Simulation summary

With DFT-r2SCAN, we obtain for Ag (#225) (under (001)[100] shear, all other stress components relaxed) a stiffness of the softest long-wavelength acoustic mode at a shear strain of 10.5% of 0.6 GPa.
With DFT-r2SCAN, we obtain for AlN (#186) (WZ, (10$\bar{1}$0)[0001] shear loading, other σ$_{ij}$ = 0) a stiffness of the softest long-wavelength acoustic mode at a shear strain of 17.5% of 52.7 GPa and a stiffness of the softest long-wavelength acoustic mode at a shear strain of 24.5% of 16.3 GPa.